First-principles data

amorphous In-Ga-Zn oxide (In:Ga:Zn = 4:2:3), O atom (bonded to 1 In and 2 Ga; 2.76 Å from the defect) at interstitial H (charge -1; as a hydroxyl; nearest metals Ga at 2.2 Å, Zn at 2.2 Å, Ga at 2.5 Å, Zn at 2.6 Å and In at 3.1 Å) by r²SCAN (remark: such values missed their lab check; a learned potential made the glass; metals trap two of the electrons, and in HSE06 such forms are almost never as stable as charge +1; includes a lasting rearrangement of the glass) → C_Q (e²qQ/h) of ¹⁷O 6.03 MHz, η_Q 0.10
gas-phase reaction WCl5 + SiH(OSiH3)3 → W(Si(OSiH3)3)Cl4 + HCl, second reactant: a molecular model of a hydride; surface modeled: silica by transition-state theory with Eckart tunneling on ωB97M-V//ωB97X-D3(BJ) (remark: not checked against measurements; another of the model's groups binds in the highest saddle, which may lie too low; strong spin-orbit coupling is left out) → base-10 logarithm of the high-pressure-limit probability of reaction per collision at 100 °C -19.5, base-10 logarithm of the high-pressure-limit probability of reaction per collision at 200 °C -16.7, base-10 logarithm of the high-pressure-limit probability of reaction per collision at 300 °C -14.8, base-10 logarithm of the high-pressure-limit probability of reaction per collision at 400 °C -13.4
bare ruthenium(0001), reaction Ru(tmm)(CO)3 → Ru(tmm)(CO)2* + CO* (Ru(tmm)(CO)3 = tricarbonyl(trimethylenemethane)ruthenium) at a full inhibitor layer of benzaldehyde (bound by benzaldehyde → C7H5O* + ½ H2; 2.5 per nm²), less one molecule per cell,, 1.57 nm² supercell by r2SCAN+rVV10 (remark: not checked against measurements; the inhibitors move aside, over an unknown barrier) → reaction energy to the adsorbed products, relative to the separated reactants -2.74 eV
decomposition of chemisorbed or physisorbed CH2 to surface-bound CH and H on Al/Ir-terminated IrAl(110) by r2SCAN+rVV10//rev-vdW-DF2 (remark: the same calculation in rev-vdW-DF2 missed its lab check) → forward barrier E_a,fwd, referenced to the adsorbed reactant 0.63 eV
amorphous SiO2 with 4.1 OH per 100 Å² of surface, reaction Mo(CO)6 → Mo(CO)5* + CO at a full inhibitor layer of trimethoxy(propyl)silane (bound by Si(nPr)(OMe)3 + H* → SiC5H13O2* + CH4O; 2.8 per nm²), 1.45 nm² surface unit cell, gas-phase pressure of 10 Pa by transition-state theory on HSE06-D3(BJ)//r2SCAN+rVV10 (remark: not checked against measurements; from a constrained structure, not a true saddle; one patch of a glass that a learned potential made; the final products' energy is unknown; the slab has a lower form; with estimated vibrations) → log10 of the site-normalized net reaction rate in s⁻¹ at 150 °C, with competing channels neglected -43.7, log10 of the site-normalized net reaction rate in s⁻¹ at 250 °C, with competing channels neglected -35.4, log10 of the site-normalized net reaction rate in s⁻¹ at 350 °C, with competing channels neglected -29.8
near-interface oxygen vacancy in a-HfO2/a-InGaZn4O7, site with 1 In and 3 Zn neighbors in amorphous InGaZn4O7, 4.0 Å away from interface 1 by HSE06 (remark: one site in one model; a nearby site is lower; a lower state of another sort isn't counted; not converged with the cell's size; a lower structure may be missing; this method missed its lab check) → effective Hubbard correlation energy U of the defect at charge +1 -0.78 eV
the Σ61 (650)[001] symmetric tilt grain boundary in fcc Cu by r2SCAN + Landauer transport (remark: this method missed its lab check; a lower structure may exist; may depend on the cell's size) → resistance-area product 0.0509 fΩ m², electron reflection coefficient R (mean) 5.63 %, area-normalised Landauer conductance, G/A 1.105 ×10¹⁵ S/m²
an isolated pair of neutral N and Zn atoms, lowest electronic state found, relative to the separate atoms by scalar-relativistic MP2 (remark: not checked against measurements) → energy relative to the separated atoms at R = 0.4 Å 842.8 eV, energy relative to the separated atoms at R = 0.45 Å 589.2 eV, energy relative to the separated atoms at R = 0.5 Å 418.7 eV, energy relative to the separated atoms at R = 0.6 Å 224.2 eV, energy relative to the separated atoms at R = 0.7 Å 128.6 eV, energy relative to the separated atoms at R = 0.8 Å 77.49 eV